DFT results

Crystal  Case  Functional  Remark  Result
heavily doped ZnSe (F-43m) with 1.56% substitution of Se by N ([N] = 3.4×10²⁰ cm⁻³)  periodic array of neutral dopants, at the undoped r2SCAN lattice, no spin-orbit coupling  r2SCAN meta-GGA  not checked against measurements  number of free holes contributed by each dopant atom 1
P-4m2 phase of Si3Ge with indium substituted for 3.12% of its germanium atoms (3.8×10²⁰ dopants per cm³)  ordered alloy, periodic array of neutral dopants, at the undoped r2SCAN lattice, no spin-orbit coupling  HSE06 on r2SCAN geometries  not checked against measurements  number of free holes contributed by each dopant atom 1; theoretical undoped band-gap energy Eg0 0.905 eV